DFT results

transition-state theory on HSE06-D3(BJ)//r2SCAN+rVV10 run on β-ZrF4(100) with one added ZrF4 unit, ligand transfer F* + AlCl3 → Cl* + AlFCl2, which hands Cl to the added Zr atom (originally bonded to 6 F), 1.54 nm² cell (remark: r2SCAN+rVV10 missed its lab check on barriers; a lower path may exist; the products lie above the transition state) finished: log10 of the unimolecular rate constant in s⁻¹ at 150 °C, adsorbed state to transition state = 1.9, log10 of the unimolecular rate constant in s⁻¹ at 250 °C, adsorbed state to transition state = 3.7, log10 of the unimolecular rate constant in s⁻¹ at 350 °C, adsorbed state to transition state = 5.0
r²SCAN run on amorphous 1:3:6 indium-gallium-zinc oxide, O atom (bonded to 1 Ga and 3 Zn; 3.18 Å from the defect) at interstitial H (charge -1; as a hydroxyl; nearest metals Zn at 2.6 Å, Zn at 2.6 Å, Zn at 2.6 Å, Ga at 2.7 Å and Zn at 2.7 Å) (remark: not checked against measurements; a learned potential made the glass; metals trap two of the electrons, and in HSE06 such forms are almost never as stable as charge +1; includes a lasting rearrangement of the glass; without the cell's charged background, about 0.2 eV higher per unit of positive charge; with the core hole its sign may differ) finished: O 1s binding energy shift in the initial-state approximation, relative to the O mean in the pristine film = 0.30 eV, initial-state O 1s core-level shift (CLS) from the same atom's binding energy in the pristine structure = -0.05 eV
PBEsol ΔSCF on r2SCAN+rVV10 geometries run on SiO2(101) (α-cristobalite, single SiOH: 4.9 nm⁻²), C atom (in a molecule with no bond to the surface; bonded to 2 H, N and C; one of 8 alike) of intact adsorbed Hf(NEt2)4, coverage 0.61 per nm² (remark: not checked against measurements; at best metastable, as a reacted form is lower) finished: core-level C 1s binding-energy shift (relative to C bonded to 2 H, N and C in gaseous Hf(NEt2)4, a mean over 8 such atoms) = 0.31 eV
r2SCAN-D4/SMD//B3LYP-D4 run on the aqueous cleavage of the Si-H bond of Si(SiH3)3-H (a cluster model of silicon) by water, 1 further explicit water, in pure water, direct path with no adduct (remark: this method missed its lab check) finished: G(reactant complex) − G(separated reactants) at 25 °C = 20.1 kJ mol⁻¹, free energy change at 25 °C from the separate reactants to the transition state for Si-O bond making, Si-H bond breaking and 2 H transfers = 154.4 kJ mol⁻¹, Gibbs free energy of the product complex relative to the separated reactants at 25 °C = -23.6 kJ mol⁻¹
r2SCAN ΔSCF on r2SCAN+rVV10 geometries run on amorphous HfO2 with 6.7 OH per nm², O atom (bonded to C; one of 2 alike) of intact adsorbed Co(CO)3(NO), coverage 0.84 per nm² (remark: its lab check passed, but had no case like this; one small patch, and a learned potential made the glass) finished: initial-state O 1s chemical shift referenced to the substrate signal = 3.83 eV
HISS run on 4H-SiC in P63mc, P on C's site next to interstitial C, on the hexagonal site of C, net spin 0 μB at charge +3 and 1 μB at charge +2, in a metastable form at charge +2 (remark: it has rearranged away from the named sites; the pair isn't bound at some charges; this method missed its lab check) finished: (+2/+3) defect level above the top of the valence band = 2.04 eV, (+2/+3) defect level below the bottom of the conduction band = 1.64 eV
RPBE on r2SCAN geometries run on dipalladium silicide (Pd2Si) in P-62m, hexagonal, substitutional aluminum on the palladium site, the lowest of the inequivalent sites (remark: not checked against measurements) finished: defect formation energy of dissolved Al, chemical potentials fixed by bulk Al and bulk Pd = 0.37 eV
RPBE on rescaled rev-vdW-DF2 geometries run on single S-for-Zr substitution 1.1 Å under the terminating Si plane of ZrSi2(021), axes c < a < b, S relaxes off the site (remark: the same calculation in rev-vdW-DF2 missed its lab check on pure metals; metastable, as the impurity lies lower away from the site) finished: energy to replace one zirconium atom with sulfur, using gaseous H2S minus H2 as the source and solid zirconium as the sink = 2.78 eV, segregation energy relative to the equivalent site 4.6 Å below the surface (negative if this site is favored) = -1.59 eV
r²SCAN run on amorphous Ga-Zn oxide (Ga:Zn = 5:1), O atom (bonded to 3 Ga and 1 Zn; 3.32 Å from the defect) at an O vacancy (charge +2; the missing O was bonded to 3 Ga; nearest metals Ga at 2.2 Å, Ga at 2.5 Å, Ga at 2.6 Å, Ga at 3.1 Å and Zn at 3.1 Å) (remark: such values missed their lab check; a learned potential made the glass) finished: nuclear quadrupole coupling constant C_Q of ¹⁷O = 2.90 MHz, EFG asymmetry parameter η = 0.37
LAK with a full core hole on r2SCAN geometries run on amorphous 1:3:2 indium-gallium-zinc oxide, O atom (of those within 4 Å) whose 1s level changes most at an O vacancy (charge 0) (remark: such values missed their lab check; a learned potential made the glass; some sites include a lasting rearrangement of the glass) finished: SD (1σ) of the shift in O K-edge XANES centroid energy over 32 sites = 0.21 eV, defect-induced shift of the O K-edge XANES centroid for the same atom (mean of the 10 sites with 2 Ga + 1 Zn coordination) = 0.11 eV, defect-induced shift of the O K-edge XANES centroid for the same atom (mean of the 5 sites with 1 Ga + 3 Zn coordination) = 0.06 eV, average defect-induced shift in the spectral centroid of the O K edge, same atom with and without the defect, for the 4 absorbing sites bonded to 1 In, 2 Ga and 1 Zn = -0.05 eV, average defect-induced shift in the spectral centroid of the O K edge, same atom with and without the defect, for the 3 absorbing sites bonded to 1 In, 1 Ga and 1 Zn = 0.09 eV
RPBE//rev-vdW-DF2 run on NH3 adsorbed at Ru(10-15) with 2.4 nm⁻² of pre-adsorbed Me-amd, 1.69 nm² cell, Me-amd: N,N'-dimethylacetamidinate (remark: the same calculation in rev-vdW-DF2 missed its lab check on clean surfaces) finished: adsorption energy E_ads (negative = bound) = -0.17 eV
r²SCAN run on cubic yttrium(III) oxide in Ia-3, cubic, oxygen vacancy defect next to a hydrogen interstitial, charge +1, C1 symmetry, local vibrational mode: the highest of 3 (remark: the H fills the vacancy) finished: ω_harm = 1093 cm⁻¹, harmonic wavenumber with deuterium substituted for the hydrogen atom of the defect = 781 cm⁻¹
HSE run on wurtzite GaN in P63mc, Zn on Ga's site next to a vacancy of Ga, net spin 1 μB at charge +1 and 0 μB at charge 0 (remark: the same atoms are lower as another defect; such values missed their lab check) finished: emission bandwidth at 0 K for electron capture by a center of charge +1 = 0.43 eV, 0 K emission peak width (FWHM) for capture of a VBM hole by the 0 charge state = 0.32 eV
RPBE on r2SCAN geometries run on titanium(III) nitride (TiN) in Fm-3m, cubic, indium interstitial (remark: not checked against measurements; it pushes an atom of Ti off its site) finished: E_sol(In) vs. bulk In = 14.01 eV
r²SCAN run on complex of one nitrogen vacancy and 2 hydrogen atoms near the interface of Si3N4 on the polar surfaces of Al0.25Ga0.75N, 1.2 Å into the amorphous Si3N4 from interface 1, the metal face, (0001), of Al0.25Ga0.75N against Si3N4 (remark: one site in one model; not checked against measurements) finished: binding energy (positive if bound) relative to 2 separate atoms of interstitial H 5.7 Å into the amorphous Si3N4 (Fermi level at mid-gap of Al0.25Ga0.75N) = 0.70 eV
ωB97X-D3(BJ) run on product complex (PC) for the silylation WOF4(g) + Si2Cl6(g) → WO(SiCl3)F3(g) + SiCl3F(g), singlet finished: entropy minus the summed entropies of the isolated reactants, all at 1 bar and 298 K = -150.1 J/(mol K), Σq_Hirshfeld (atoms of reactant 1) = -0.14 e
HSE run on beta-gallia, substitutional calcium on the gallium site next to substitutional fluorine on the oxygen site, in its lowest form at each charge (remark: the supercell may bias an open shell's anisotropy; not checked against measurements) finished: defect level E(+1/0) − Ev, hydrostatic strain with ΔV/V₀ = -1.5% = 0.450 eV, defect level E(+1/0) − Ev, hydrostatic strain with ΔV/V₀ = +1.5% = 0.482 eV, ε(+1/0) − E_VBM at +2% biaxial (001) strain = 0.376 eV, (+1/0) charge transition level above the VBM at -1% strain under uniaxial stress along [100] = 0.464 eV, (+1/0) charge transition level above the VBM at +1% strain under uniaxial stress along [100] = 0.458 eV
r2SCAN+rVV10 run on single Nb atom on freestanding monolayer 1H-MoSe2 with one Mo and its six coordinating Se atoms removed, where it lands (remark: this method missed its lab check) finished: distance from the sheet's mid-plane = 0.61 Å
HSE06-D3(BJ)//r2SCAN+rVV10 run on hydroxylated wurtzite ZnO(0001) with 5.6×10¹⁴ cm⁻² bridging OH groups, reaction OH* + H2S → SH* + H2O (surface group's replacement), 1.08 nm² cell (remark: not checked against measurements; a barrierless path may exist; a higher saddle may lie on the way; the polar slab has an unscreened field; the product isn't quite the equation's; the saddle covers only a later part of the step) finished: E_act, measured from the start of the reaction coordinate = 0.40 eV, relative energy of the transition state (zero = separated reactants) = -1.55 eV
GGA-PBEsol run on cobalt metal (Co) in Fm-3m, cubic, [010] step on the (100) surface, unreconstructed, one layer high, from the vicinal (301) surface with terraces 5.2 Å wide, for the Co atom with 9 neighbours within 2.94 Å finished: outward relaxation perpendicular to the vicinal surface relative to the bulk-terminated position = 0.02 Å, mean bond strain with respect to the bulk crystal = -0.2 %, εd − EF (occupied states only) = -2.06 eV, atomic magnetic moment = 1.74 μ_B
harmonic transition-state theory on RPBE//rev-vdW-DF2 run on the reaction Mo(PhEt)2* + O* → Mo(PhEt)* + cyclo[C(CH2CH3)(O)CHCHCHCHCH]* on Mo(110), PhEt: ethylbenzene (remark: an adsorbate's ring lies on the surface, and has nearly left its metal; the path may rise further; only an estimate, as no saddle converged) finished: log10 of the reverse reaction rate per site in s⁻¹ at unit coverages and 300 °C = -5.6
r2SCAN+rVV10 run on polar Pca2₁ phase of ZrO2 with 6.25 cat.% Ga and compensating vacancies on 1.56% of O sites, (001) film at -1% biaxial strain, one quasi-random Zr30Ga2O63 cell, lowest unconstrained path found for polarization reversal in 32 formula units (remark: not checked against measurements) finished: ferroelectric switching energy barrier = 26.1 meV per formula unit
r2SCAN+rVV10 run on adsorbate-free Ir(111), surface Ir atom (bonded to 9 Ir, and to N and Ti of the adsorbate; 0.2 Å above the adsorbate-free surface's top heavy atom) beside the adsorbed product of the step Ti(NMe2)3* → Ti(NMe2)2* + NMe2* (earlier: Ti(NMe2)4 dissociates at its bond to NMe2), coverage 0.98 per nm² (remark: the product may have lower forms) finished: d_min(Ir–Ir) = 2.68 Å, longest Ir–Ir bond length = 2.82 Å, surface–adsorbate Ir–N bond length = 2.17 Å, surface–adsorbate Ir–Ti bond length = 2.74 Å
r2SCAN on r2SCAN+rVV10 geometries run on bare silicon (111) in the adatom and rest-atom (2×2) reconstruction, C atom (in C5H7O2; bonded to H and 2 C) of reacted acetylacetone (enol) (split into C5H7O2 (on Si) and H (on Si)), coverage 0.65 per nm² (remark: the real surface's full reconstruction is left out; other products may be lower; less sure, as electrons probably drifted into a level that the hole pulls down) finished: q_Bader(C) with the core hole (hole charge included) = -1.27 e, adsorbate's uptake of Bader electrons in response to core ionisation (overstates the charge transfer) = 0.56